According to HISS, a Ga-site vacancy close to the SiO2/GaN(1-100) interface (4.3 Å into the GaN from interface 2, at a site bonded to 4 N) (remark: one site in one model; the defect moves or rebonds away from this site; not converged with the cell's size; the same calculation in HSE06 missed its lab check) has an E(+4/+3) − E_V, with E_V of GaN of 0.41 eV and an E(+3/0) − E_V, with E_V of GaN of 1.16 eV.